[r²SCAN+rVV10] Li2Sn2Se3 in P21/c: net magnetic moment μ = 0.0 μB/atom
[r²SCAN+rVV10] tetragonal SnZrY in I4/mmm, tetragonal: net magnetic moment μ = 0.5 μB/atom
[r²SCAN] Ti3Se in Cmcm: net magnetic moment μ = 0.0 μB/atom
[r²SCAN] Ti5WRe6 in Immm: net magnetic moment μ = 0.0 μB/atom
[r²SCAN+rVV10] orthorhombic sodium rhodanide in Pnma, orthorhombic: net magnetic moment μ = 0.0 μB/atom
[r²SCAN] orthorhombic Co5Ti3 in Cmmm, orthorhombic: net magnetic moment μ = 0.6 μB/atom
[r²SCAN] tetragonal FeCuSr2O3S in P4/nmm, tetragonal: net magnetic moment μ = 0.0 μB/atom
[r²SCAN+D4] rhombohedral AlZn in R-3m, rhombohedral: net magnetic moment μ = 0.0 μB/atom
[r²SCAN+rVV10] orthorhombic potassium tetracyanoplatinate in Pccn, orthorhombic: net magnetic moment μ = 0.0 μB/atom
[r²SCAN+U] monoclinic PbFe2As2O10H2 in Cc, monoclinic: net magnetic moment μ = 0.0 μB/atom
[r²SCAN] Ag4SiO4 in P42/n: net magnetic moment μ = 0.0 μB/atom
[r²SCAN] Sr9In3O2 in P-3m1: net magnetic moment μ = 0.0 μB/atom